We ran PBEsol + non-self-consistent spin-orbit coupling on rescaled r2SCAN geometries on a freestanding [110]-oriented nanowire, 0.8 nm in diameter, of tetragonal diplatinum silicide (Pt2Si) (space group #139) (18-atom Pt12Si6 repeat unit, axial transport at 300 K) (remark: not checked against measurements) and found that its ballistic conductance G with a rigid -0.2 eV shift of the Fermi level is 2.63 G₀, its ballistic conductance G with a rigid -0.1 eV shift of the Fermi level is 1.93 G₀, its ballistic conductance G with a rigid +0.1 eV shift of the Fermi level is 1.76 G₀ and its ballistic conductance G with a rigid +0.2 eV shift of the Fermi level is 2.47 G₀.
We ran RPBE on rescaled r2SCAN geometries on a free-standing 0.61 nm diameter [2-1-10] nanowire of Ti (space group P63/mmc) (5 atoms per repeat, 300 K, current along the wire) (remark: not checked against measurements; partly reconstructed from the ideal cut) and found that its ballistic conductance Gb is 3.63 G₀, its G_ballistic/A is 0.933 ×10¹⁵ S/m², its ballistic conductance per area normalized to the bulk value is 1.50, its electrical conductivity normalized to the bulk value for the same constant relaxation time is 1.34 and its majority-spin ballistic conductance fraction G_maj/(G_maj + G_min) is 59 %.